Simulation summary

Compound  Symmetry  System  Functional  Remark  Result
ScGe₃O₆H₃  R3m, no. 160  -  GGA-PBEsol  -  electron band mass 0.80 mₑ
CrTe2  C2/m  spins up-up-down  GGA-PBEsol  doubtful  total energy with respect to the solution started from parallel spins 43.59 meV per Cr atom
Sr₂ZrNi₃Sb₄  P4̄m2, no. 115  -  r²SCAN  -  electronic DOS in a window of about ±0.2 eV centered on the Fermi energy 0.453 states/eV per atom; shear modulus (VRH average) 14.39 GPa; E_Hill 40.70 GPa; elastic constant C11 120.5 GPa; elastic constant C12 55.35 GPa; elastic constant C13 57.41 GPa
PtCo4  I4/m  -  PET-OMat-S (machine-learned potential)  -  bulk modulus 148 GPa
HfNb₂Sn  P2₁/m, no. 11  -  PET-OMat-S (machine-learned potential)  -  volume 20 Å^3/atom
WHf₂Si₂C₅  R3m, no. 160  -  PET-OMAD-S (machine-learned potential)  -  shear modulus (VRH average) 56.94 GPa; E_Hill 154.8 GPa; elastic constant C11 290.9 GPa; elastic constant C12 113.6 GPa; elastic constant C13 124.6 GPa; elastic constant C33 350.2 GPa
Mn₂Fe₂PtNi₃  C2/m, no. 12  -  SOGGA  doubtful: it includes the strain energy of another functional's geometry  ΔEf -0.1 eV/atom
ScOs2  Fd-3m  -  r²SCAN  -  VRH Poisson's ratio 0.427
IrPtAg2Al4  P4mm  -  SevenNet-l3i5 (machine-learned potential)  -  bulk modulus 115 GPa
YAgCuCd  F4̄3m, no. 216  -  MACE-MPA-0 (machine-learned potential)  -  ΔEf -0.2 eV/atom
trimanganese silicide  Pm3̄m, no. 221  -  PBEsol+DMFT  -  largest screened d-shell local moment in the paramagnetic phase 2.367 μB; instantaneous d-shell moment (maximum over sites) 2.895 μB
CH₇N₇O₄  Pc, no. 7  +2.4% biaxial strain parallel to (001)  r2SCAN+D3(BJ)  -  maximum first-shell bond length around hydrogen 1.018 Å
Pb2SnHgTe4  R-3m  -  r²SCAN  -  volume 33 Å^3/atom
ScZr₂NbC₄  Cmmm, no. 65  -  r²SCAN  -  density 6.144 g/cm³; mean nearest-neighbour distance 2.291 Å
Mo₂RuCo  P4/mmm, no. 123  -  vdW-DF-cx  -  ΔEf 0.0 eV/atom
Ti₂Ni₄CdGa  P4/mmm, no. 123  -  PET-OMat-S (machine-learned potential)  -  volume 14 Å^3/atom
Ca₃CdO  Pm3̄m, no. 221  -  GGA-PBEsol  doubtful  transverse acoustic velocity vT in polycrystalline form 2.973 km s⁻¹; θD from elastic constants 347.6 K
HfZr2S3Se3  R3  -  HSE06+D3(BJ)  -  computed band-gap energy 1.3 eV
PtZr₂S₃Se₃  R3, no. 146  -  EV93  -  computed band-gap energy 1.1 eV
C₇H₃F₂N  P2₁/m, no. 11  pressure: 3 GPa  LDA  doubtful  electron band mass 1.93 mₑ
WNb  Cmmm, no. 65  -  r²SCAN  -  volume 17 Å^3/atom
NbMoWReSe₈  Pmm2, no. 25  -  HSE06+D3(BJ)  -  electronic DOS in a window of about ±0.4 eV centered on the Fermi energy 0.274 states/eV per atom
SbB₄N₅  I4̄, no. 82  -  HSE  -  volume 8 Å^3/atom
Zr6CBi  R-3  -  HSE  -  elastic constant C33 197.6 GPa; elastic constant C44 60.58 GPa; VRH Poisson's ratio 0.269; polycrystalline longitudinal sound velocity 5.105 km s⁻¹; transverse acoustic velocity vT in polycrystalline form 2.871 km s⁻¹; θD from elastic constants 343.4 K
ScBiS3  R3c  +1% biaxial strain in the (0001) plane  r²SCAN  -  computed band-gap energy 2.0 eV
Si₂CP₄  Aea2, no. 41  -  HSE  -  lattice constant a 6.292 Å; cell length b 15.76 Å; lattice parameter c 5.873 Å; density 2.192 g/cm³; mean nearest-neighbour distance 1.988 Å; shortest C–neighbor distance in the first coordination shell 1.626 Å
Fe₄Co₅  I4/mmm, no. 139  -  MEAM (force field)  -  elastic constant C44 154.0 GPa; VRH Poisson's ratio 0.328; polycrystalline longitudinal sound velocity 6.165 km s⁻¹; transverse acoustic velocity vT in polycrystalline form 3.123 km s⁻¹; θD from elastic constants 461.8 K
Sr₂TiPbO₆  R3̄, no. 148  -  LDA  -  electron band mass 0.50 mₑ
Cd₂Ti₂SnO₈  C2/m, no. 12  -  r2SCAN+rVV10  -  volume 12 Å^3/atom
In₆AsN₅  P31m, no. 157  -  GGA-PBEsol  -  min. optical phonon freq. at Γ (imag. as negative) 69.84 1/cm
C₁₀H₁₄O₄Pt  P1̄, no. 2  -  optB88-vdW  doubtful  electron band mass 2.80 mₑ
Mn₂SbBi  R3̄m, no. 166  -  PBEsol+SOC  -  electronic DOS in a window of about ±0.2 eV centered on the Fermi energy 0.494 states/eV per atom; largest local magnetic moment (spin contribution) 3.854 μB; largest absolute orbital contribution to an atom's magnetic moment 0.067 μB